Simulation summary

Compound & Symmetry & Case & Theory & Remark & Result & experiment \\
\hline
ordered W$_{0.25}$Mo$_{0.75}$STe & P3m1 & - & rVV10 & - & heat of formation -0.45 eV per atom & - \\
VTiSi$_2$ & Pmmm & +2.4% shear strain between [100] and [010] & r2SCAN meta-GGA & - & mean nearest-neighbor separation 2.518 Å; shortest center-to-vertex distance in the V coordination polyhedron 2.518 Å; largest V–ligand distance in the first coordination shell 2.815 Å & - \\
Ni16Cd6Ge7 & Fm-3m & - & GGA-PBE & - & net magnetic moment μ 0.00 μB per atom & - \\
ReTi$_2$WS$_8$ & P$\bar{6}$m2 & - & PBE+D3(BJ) & - & unit-cell parameter a 3.233 Å; lattice parameter c 23.40 Å; theoretical density 5.662 g/cm3; mean nearest-neighbor separation 2.407 Å; shortest center-to-vertex distance in the Ti coordination polyhedron 2.399 Å; largest Ti–ligand distance in the first coordination shell 2.418 Å & - \\
InHF & F$\bar{4}$3m & - & SevenNet-0 (machine-learned potential) & - & heat of formation -0.72 eV per atom & - \\
NbSi$_2$C$_2$Sn & P3m1 & - & GGA-PBE & - & theoretical energy band gap 0.00 eV & - \\
In$_3$As$_2$Sb & Pm & - & MACE-MPA-0+D3(BJ) (machine-learned potential) & without LO-TO splitting & highest optical phonon frequency at Γ 217 cm-1 & - \\
Co$_6$FeMn & P4/mmm & +2.4% biaxial strain in the (100) plane & GGA-PBE & - & density of states within about 0.2 eV of the Fermi energy 1.462 states/eV per atom; spin polarisation in the vicinity of the Fermi level -19.15 %; largest local magnetic moment (spin contribution) 2.586 μB & - \\
rock-salt ScN & Fm$\bar{3}$m & +2.25% shear strain between [110] and [001] & GGA-PBEsol & - & density of states within about 0.2 eV of the Fermi energy 0.031 states/eV per atom; elastic strain energy 2.998 meV atom⁻¹; σ$_{shear}$ 3.815 GPa & - \\
SnTiBa$_2$O$_6$ & P4/mmm & +2.4% uniaxial strain along [001], other dimensions held & GGA-PBE & - & elastic strain energy 5.826 meV atom⁻¹; σ (uniaxial, tension positive) 5.678 GPa & - \\
Cd2SeTe & P4/nmm & started as Pmn21 & DFT-LDA & doubtful: it includes the strain energy of another functional's geometry & total energy with respect to the P4/nmm structure 0.15 meV atom⁻¹ & - \\
BaPI & Cc & +2.4% biaxial strain in the (100) plane & GGA-PBEsol & - & volume per atom 35.5 Å³ per atom & - \\
Li2SnWO6 & P4/m & at 2.5 GPa & LAK & doubtful & hole effective mass (harmonic mean over directions) 1.661 mₑ & - \\
rock-salt ScS & - & -1% biaxial strain in the (001) plane & r2SCAN meta-GGA & - & frequency of the lowest Γ-point optical mode (negative values denote imaginary frequencies) 307.3 cm-1 & - \\
ordered Mg$_{0.2}$Zn$_{0.8}$O & P3m1 & +1% biaxial strain in the (0001) plane & rigid-ion Morse (force field) & - & elastic strain energy 1.198 meV atom⁻¹; average in-plane normal stress (+ tensile, − compressive) 1.591 GPa & - \\
Al$_2$O$_3$ & R3m & - & WC & doubtful: it includes the strain energy of another functional's geometry & total energy with respect to the C2/m structure 71.04 meV atom⁻¹ & - \\
CdP$_4$ & P4$_1$2$_1$2 & - & HSE06@PBE & - & theoretical energy band gap 1.69 eV & CdP4 (monoclinic, P21/c): optical gap 1.0 eV (polycrystal, 300 K, optical absorption edge) \\
ordered W$_{0.5}$Mo$_{0.5}$SSe & P$\bar{6}$m2 & at 2 GPa & SevenNet-l3i5+D3(BJ) (machine-learned potential) & - & volume per atom 17.9 Å³ per atom & - \\
Bi$_2$Hf$_3$S$_3$ & P$\bar{6}$2m & - & PET-OMAD-S (machine-learned potential) & - & bulk modulus B 79 GPa & - \\
ordered Si$_{0.25}$Ge$_{0.75}$O$_2$ & Immm & +3% biaxial strain in the (001) plane, other dimensions held & GGA-PBEsol & doubtful & theoretical min. direct gap 1.407 eV & - \\
BiGaCu$_2$Se$_4$ & I$\bar{4}$ & - & PET-OMat-S (machine-learned potential) & without LO-TO splitting & highest optical phonon frequency at Γ 210 cm-1 & - \\
VNbO$_5$ & Pnma & - & r2SCAN meta-GGA & - & net magnetic moment μ 0.00 μB per atom & - \\
AlCdCaSi$_2$ & P3m1 & on the lattice of SrCdAlSi2 & PW91 & - & theoretical energy band gap 0.00 eV & - \\
ordered Mg$_{0.25}$Zn$_{0.75}$O & I$\bar{4}$2m & -1.5% biaxial strain in the (100) plane & GGA-PBE & - & volume per atom 12.2 Å³ per atom & - \\
VNiLa$_2$O$_6$ & P2$_1$/c & - & PBE+U & - & volume per atom 12.3 Å³ per atom & - \\
Mg3Al4 & C2/m & +2% biaxial strain in the (001) plane & GGA-PBE & doubtful: it includes the strain energy of another functional's geometry & elastic strain energy -3.310 meV atom⁻¹ & - \\
WNiO$_4$ & P2/c & +1.5% uniaxial strain along [001] & r2SCAN meta-GGA & - & m$_e$* 0.93 mₑ & - \\
AgHf & P4/nmm & - & r2SCAN meta-GGA & - & density of states within about 0.2 eV of the Fermi energy 0.509 states/eV per atom; avg. Fermi velocity v$_F$ 4.633 10⁵ m/s & - \\
Pb$_3$GeSSe$_2$Te & - & 2D sheet & GGA-PBEsol & doubtful & ionization potential (IP) 4.68 eV & - \\
RuNi3Si8 & P4/mmm & - & GFN1-xTB (tight binding) & without LO-TO splitting & highest optical phonon frequency at Γ 295 cm-1 & - \\
SrAl2TiO6 & P4/mmm & - & r2SCAN meta-GGA & - & heat of formation -2.94 eV per atom & - \\
wurtzite AlSb & - & -3% biaxial strain in the (0001) plane & GW (G0W0@PBEsol) & - & theoretical min. direct gap 2.080 eV & unstrained AlSb (F-43m): smallest direct gap 2.27 eV (300 K) \\